First-principles data

Q: What does DFT (r2SCAN) give for a Zn atom (bonded to 5 O; to 4 O without the defect; 3.59 Å from the defect) at interstitial H (charge -1; as a hydroxyl; nearest metals Zn at 2.4 Å, Ga at 2.5 Å, Ga at 2.6 Å, Zn at 2.7 Å and Ga at 3.0 Å) in amorphous Ga-Zn-O with Ga:Zn = 1:1 (remark: such values missed their lab check; a learned potential made the glass; metals trap two of the electrons; includes a lasting rearrangement of the glass)?
A: The ⁶⁷Zn quadrupolar coupling constant C_Q is 29.0 MHz and the EFG asymmetry parameter η is 0.34.

Q: What does LAK on r2SCAN geometries give for a Zn atom (bonded to 4 O; 2.44 Å from the defect) at interstitial H (charge -1; as a hydroxyl; nearest metals Ga at 2.3 Å, Zn at 2.4 Å, Zn at 2.6 Å, Zn at 2.7 Å and Zn at 3.0 Å) in amorphous Ga-Zn-O with Ga:Zn = 1:2 (remark: such values missed their lab check; a learned potential made the glass; metals trap two of the electrons, and in HSE06 such forms are almost never as stable as charge +1; includes a lasting rearrangement of the glass)?
A: The ⁶⁷Zn quadrupolar coupling constant C_Q is -23.8 MHz.

Q: What does LAK on r2SCAN geometries give for a Zn atom (bonded to 5 O; to 4 O without the defect; 3.83 Å from the defect) at an O vacancy with one H 3.7 Å away (charge -1; as H on metal; the missing O was bonded to 4 Zn; the metals nearest to the vacant site are Zn at 1.3 Å, Zn at 1.7 Å, Zn at 1.7 Å, Zn at 2.8 Å and In at 3.3 Å) in amorphous In-Zn oxide (In:Zn = 1:3) (remark: such values missed their lab check; a learned potential made the glass; it may ionize in a larger cell; metals trap two of the electrons, and in HSE06 such forms are almost never as stable as charge +1; includes a lasting rearrangement of the glass)?
A: The ⁶⁷Zn quadrupolar coupling constant C_Q is -10.9 MHz.

Q: What does DFT (r2SCAN) give for a Zn atom (bonded to 4 O; 3.79 Å from the defect) at interstitial H (charge -1; as H on metal; nearest metals In at 1.8 Å, In at 2.1 Å, In at 2.4 Å, Zn at 3.0 Å and Zn at 3.1 Å) in amorphous In-Zn-O with In:Zn = 2:1 (remark: such values missed their lab check; a learned potential made the glass; usually not the lowest form at this charge)?
A: The ⁶⁷Zn quadrupolar coupling constant C_Q is 23.1 MHz and the EFG asymmetry parameter η is 0.31.

Task: estimate the r2SCAN with semicore states result for a Zn atom (bonded to 4 O at 1.90 to 2.34 Å) in amorphous Ga-Zn-O with Ga:Zn = 1:5 (defect-free, quenched sample 4) (remark: such values missed their lab check; a learned potential made the glass).
Answer: ⁶⁷Zn quadrupolar coupling constant C_Q 24.0 MHz

Q: What does LAK on r2SCAN geometries give for a Zn atom (bonded to 4 O; 2.82 Å from the defect) at an O vacancy (charge 0; the missing O was bonded to 1 In and 2 Zn; nearest metals Zn at 1.6 Å, Zn at 1.6 Å, In at 2.1 Å, Zn at 2.8 Å and In at 3.0 Å) in amorphous In-Ga-Zn oxide (In:Ga:Zn = 1:1:2) (remark: such values missed their lab check; a learned potential made the glass)?
A: The ⁶⁷Zn quadrupolar coupling constant C_Q is 16.7 MHz.

Q: What does DFT (r2SCAN) give for a Zn atom (bonded to 4 O; 3.14 Å from the defect) at interstitial H (charge -1; as a hydroxyl; nearest metals Zn at 2.5 Å, Zn at 2.7 Å, Zn at 2.8 Å, Zn at 2.8 Å and Ga at 3.0 Å) in amorphous In-Ga-Zn oxide (In:Ga:Zn = 1:1:4) (remark: such values missed their lab check; a learned potential made the glass; metals trap two of the electrons, and in HSE06 such forms are almost never as stable as charge +1; the sign means little, as η is near 1)?
A: The ⁶⁷Zn quadrupolar coupling constant C_Q is -13.2 MHz and the EFG asymmetry parameter η is 0.93.

Task: estimate the LAK on r2SCAN geometries result for a Zn atom (bonded to 4 O at 1.90 to 2.07 Å) in amorphous 1:3:6 indium-gallium-zinc oxide (defect-free, quenched sample 6) (remark: such values missed their lab check; a learned potential made the glass).
Answer: ⁶⁷Zn quadrupolar coupling constant C_Q -22.4 MHz

Q: What does LAK on r2SCAN geometries give for a Zn atom (bonded to 4 O; 2.83 Å from the defect) at an O vacancy holding one H (charge +1; as H on metal; the missing O was bonded to 2 In and 1 Zn; nearest metals Zn at 2.0 Å, In at 2.1 Å, In at 2.5 Å, Zn at 2.8 Å and Zn at 3.2 Å) in amorphous In-Zn-O with In:Zn = 1:5 (remark: such values missed their lab check; a learned potential made the glass)?
A: The ⁶⁷Zn quadrupolar coupling constant C_Q is 15.1 MHz.

Q: What does DFT (r2SCAN) give for a Zn atom (neighbours O at 1.93, 2.02 and 2.05 Å; H at 1.59 Å; nearest metal In at 2.82 Å; 1.59 Å from the defect) at an O vacancy holding two H (charge 0; as two H on metals; the missing O was bonded to 1 Ga and 3 Zn; nearest metals Zn at 1.9 Å, Zn at 2.0 Å, Zn at 2.5 Å, Ga at 3.2 Å and Zn at 3.3 Å) in amorphous In-Ga-Zn oxide (In:Ga:Zn = 2:1:3) (remark: such values missed their lab check; a learned potential made the glass)?
A: The ⁶⁷Zn quadrupolar coupling constant C_Q is -27.3 MHz and the EFG asymmetry parameter η is 0.17.

Q: What does LAK on r2SCAN geometries give for a Zn atom (bonded to 4 O at 1.91 to 2.06 Å) in amorphous In-Ga-Zn oxide (In:Ga:Zn = 4:1:1) (defect-free, quenched sample 6) (remark: such values missed their lab check; a learned potential made the glass)?
A: The ⁶⁷Zn quadrupolar coupling constant C_Q is -19.0 MHz.

Q: What does DFT (r2SCAN) give for a Zn atom (bonded to 4 O; 2.70 Å from the defect) at an O vacancy holding one H (charge -1; as H on metal; the missing O was bonded to 1 In and 2 Ga; nearest metals Ga at 1.9 Å, In at 2.0 Å, Ga at 2.5 Å, Zn at 2.7 Å and In at 3.1 Å) in amorphous In-Ga-Zn oxide (In:Ga:Zn = 1:2:1) (remark: such values missed their lab check; a learned potential made the glass; metals trap two of the electrons, and in HSE06 such forms are almost never as stable as charge +1; includes a lasting rearrangement of the glass)?
A: The ⁶⁷Zn quadrupolar coupling constant C_Q is 13.0 MHz and the EFG asymmetry parameter η is 0.66.

Task: estimate the r2SCAN with semicore states result for a Zn atom (bonded to 4 O at 1.89 to 2.06 Å) in amorphous 3:2:1 indium-gallium-zinc oxide (defect-free, quenched sample 6) (remark: such values missed their lab check; a learned potential made the glass).
Answer: ⁶⁷Zn quadrupolar coupling constant C_Q -22.8 MHz

Task: estimate the DFT (r2SCAN) result for a Zn atom (bonded to 4 O; 2.36 Å from the defect) at interstitial H (charge -1; as a hydroxyl; nearest metals Ga at 2.3 Å, Zn at 2.4 Å, In at 2.9 Å, Zn at 3.1 Å and In at 3.3 Å) in amorphous 2:1:2 indium-gallium-zinc oxide (remark: such values missed their lab check; a learned potential made the glass; the structure isn't a minimum in HSE06; metals trap two of the electrons, and in HSE06 such forms are almost never as stable as charge +1; includes a lasting rearrangement of the glass; the sign means little, as η is near 1).
Answer: ⁶⁷Zn quadrupolar coupling constant C_Q -10.0 MHz and EFG asymmetry parameter η 0.94

Q: What does DFT (r2SCAN) give for a Zn atom (bonded to 4 O; 2.44 Å from the defect) at interstitial H (charge +1; as a hydroxyl; nearest metals Ga at 2.3 Å, Zn at 2.4 Å, Zn at 2.4 Å, Ga at 2.7 Å and Zn at 2.7 Å) in amorphous In-Ga-Zn oxide (In:Ga:Zn = 1:3:2) (remark: such values missed their lab check; a learned potential made the glass)?
A: The ⁶⁷Zn quadrupolar coupling constant C_Q is -24.8 MHz and the EFG asymmetry parameter η is 0.61.

Q: What does LAK on r2SCAN geometries give for a Zn atom (bonded to 4 O; 3.61 Å from the defect) at interstitial H (charge -1; as H on metal; nearest metals Zn at 1.7 Å, Zn at 1.8 Å, In at 2.9 Å, Zn at 3.0 Å and Zn at 3.2 Å) in amorphous In-Zn-O with In:Zn = 1:2 (remark: such values missed their lab check; a learned potential made the glass; usually not the lowest form at this charge)?
A: The ⁶⁷Zn quadrupolar coupling constant C_Q is -15.2 MHz.

Task: estimate the LAK on r2SCAN geometries result for a Zn atom (bonded to 5 O; 3.92 Å from the defect) at an O vacancy holding one H (charge -1; as H on metal; the missing O was bonded to 3 Ga; nearest metals Ga at 1.6 Å, Ga at 1.7 Å, Ga at 2.1 Å, Ga at 3.4 Å and Ga at 3.5 Å) in amorphous In-Ga-Zn oxide (In:Ga:Zn = 1:4:1) (remark: such values missed their lab check; a learned potential made the glass; metals trap two of the electrons, and in HSE06 such forms are almost never as stable as charge +1).
Answer: ⁶⁷Zn quadrupolar coupling constant C_Q 14.8 MHz

Q: What does DFT (r2SCAN) give for a Zn atom (bonded to 4 O and 1 H; to 4 O without the defect; 1.72 Å from the defect) at an O vacancy with one H 2.4 Å away (charge -1; as H on metal; the missing O was bonded to 3 Ga; the metals nearest to the vacant site are Ga at 1.5 Å, Ga at 1.7 Å, Ga at 2.1 Å, Ga at 3.1 Å and Zn at 3.4 Å) in amorphous Ga-Zn-O with Ga:Zn = 5:1 (remark: such values missed their lab check; a learned potential made the glass; metals trap two of the electrons)?
A: The ⁶⁷Zn quadrupolar coupling constant C_Q is 17.4 MHz and the EFG asymmetry parameter η is 0.26.

Task: estimate the HSE06 on r2SCAN geometries result for a Zn atom (neighbours O at 1.94, 1.95 and 1.99 Å; H at 1.70 Å; nearest metal In at 3.04 Å; 1.7 Å from the defect) at an O vacancy holding one H (charge -1; as H on metal; the missing O was bonded to 2 In and 2 Zn; nearest metals Zn at 1.8 Å, Zn at 1.9 Å, In at 2.1 Å, In at 2.6 Å and Zn at 3.7 Å) in amorphous In-Ga-Zn oxide (In:Ga:Zn = 3:1:1) (remark: such values missed their lab check; a learned potential made the glass; it may ionize in a larger cell; metals trap two of the electrons, and in HSE06 such forms are almost never as stable as charge +1).
Answer: ⁶⁷Zn quadrupolar coupling constant C_Q 6.0 MHz and EFG asymmetry parameter η 0.66

Q: What does HSE06 on r2SCAN geometries give for a Zn atom (bonded to 4 O; 3.65 Å from the defect) at an O vacancy (charge +2; the missing O was bonded to 1 In, 1 Ga and 1 Zn; nearest metals Ga at 1.8 Å, Zn at 2.1 Å, In at 2.4 Å, Zn at 3.3 Å and In at 3.4 Å) in amorphous In-Ga-Zn oxide (In:Ga:Zn = 5:1:3) (remark: such values missed their lab check; a learned potential made the glass)?
A: The ⁶⁷Zn quadrupolar coupling constant C_Q is -32.0 MHz.